Simulation summary

Compound, Space group, Theory, Remark, Maximum on-site magnetic moment [Bohr magnetons], Js [T]
Mg3Ti9O16, Pm, DFT-r2SCAN, the magnetic order is undecided, 0.66, 0.15